When potassium tetrahydrogallate (space group Pnma) is calculated with derived from the RPA on formation and cohesion (on PBEsol's orbitals), the formation energy per hydrogen atom in the random phase approximation is -0.32 eV.